| compound | case | functional | remark | ZPE(gas) − ZPE(crystal) [kJ/mol] |
|---|---|---|---|---|
| sublimation 1/3 Ag3(C5HF6N2)3(s) → AgC5F6HN2(g) (C5HF6N2 has SMILES FC(F)(F)c1cc(C(F)(F)F)[n-]n1) | disordered molecular crystal modeled as ordered, space group P-1, 2 formula units in the primitive cell | rev-vdW-DF2 | this method missed its lab check on differences between like compounds | -6.0 |
| solid Co(hfac)2(H2O)2 | crystalline molecular solid, C2/c symmetry, primitive-cell Z = 2 | rev-vdW-DF2 | this method missed its lab check on differences between like compounds; the crystal has an imaginary mode | -6.7 |